HSE06@PBE run on Ca₂NI(112̄0) surface [R3̄m, No. 166], 7.5 Å film finished: calculated smallest direct gap = 2.302 eV